DFT results

1. Al2Mg3Sr in C2/m: r2SCAN reflectance (450 nm) 68 %, reflectance (550 nm) 63 %, reflectance (633 nm) 62 %, reflectance (650 nm) 62 %
2. Ga7Ag3Mg in P3m1: r2SCAN reflectance (450 nm) 83 %, reflectance (550 nm) 84 %, reflectance (633 nm) 83 %, reflectance (650 nm) 83 %
3. Ga2Zn4Hf3 in C2/m: r2SCAN reflectance (450 nm) 43 %, reflectance (550 nm) 49 %, reflectance (633 nm) 50 %, reflectance (650 nm) 50 %
4. C15 Ir2Sc in Fd-3m: r2SCAN reflectance (450 nm) 72 %, reflectance (550 nm) 72 %, reflectance (633 nm) 69 %, reflectance (650 nm) 68 %
5. Ca4Au5Ge2 in P2/m: r2SCAN reflectance (450 nm) 46 %, reflectance (550 nm) 51 %, reflectance (633 nm) 53 %, reflectance (650 nm) 53 %
6. CaCo2B6 in Immm: r2SCAN reflectance (450 nm) 39 %, reflectance (550 nm) 48 %, reflectance (633 nm) 51 %, reflectance (650 nm) 53 %
7. In2ZnMgSr in I-4m2: r2SCAN reflectance (450 nm) 52 %, reflectance (550 nm) 61 %, reflectance (633 nm) 57 %, reflectance (650 nm) 57 %
8. InNi6Sc13 in R-3m: r2SCAN reflectance (450 nm) 49 %, reflectance (550 nm) 53 %, reflectance (633 nm) 56 %, reflectance (650 nm) 56 %
9. NiHfSc in Pnma: r2SCAN reflectance (450 nm) 43 %, reflectance (550 nm) 44 %, reflectance (633 nm) 49 %, reflectance (650 nm) 50 %
10. ZnIr2Mg3Y3 in P-62m: r2SCAN reflectance (450 nm) 57 %, reflectance (550 nm) 59 %, reflectance (633 nm) 62 %, reflectance (650 nm) 63 %
11. Cu3Ni2Ti2 in C2/m: r2SCAN reflectance (450 nm) 55 %, reflectance (550 nm) 55 %, reflectance (633 nm) 52 %, reflectance (650 nm) 51 %
12. L10 NiCu in P4/mmm: r2SCAN reflectance (450 nm) 56 %, reflectance (550 nm) 60 %, reflectance (633 nm) 61 %, reflectance (650 nm) 61 %